First-principles data

- β-Si3N4(0001) with 6.0 NH2 and 6.0 NH per nm², band of the antisymmetric N-H stretch of NH2 bonded to Si (one mode per cell) at the reacting site before the step N-MoF5* + N2H4 → N-MoF4(NHNH2)* + HF (earlier: MoF6 binds at N-H and loses F as HF; one surface proton had also moved), 1.5 nm² cell: r2SCAN+rVV10 (remark: such values missed their lab check in r2SCAN+rVV10) harmonic wavenumber 3591 cm-1, anharmonic wavenumber (Morse estimate) 3433 cm-1, harmonic wavenumber with D in place of H 2646 cm-1
- polar orthorhombic ZrO2 (space group 29) with cation-site Mg at 3.12% and compensating O vacancies on 1.56% of the O sublattice, (111) film, +1% biaxial strain, Zr31MgO63 SQS cell, homogeneous polarization switching via Pbcm with O crossing the cation planes: r2SCAN (remark: the same calculation in r2SCAN+rVV10 missed its lab check; real films switch at far lower fields) intrinsic coercive field from the path's steepest slope (forward) 15.3 MV/cm, intrinsic coercive field from the path's steepest slope (backward) 14.4 MV/cm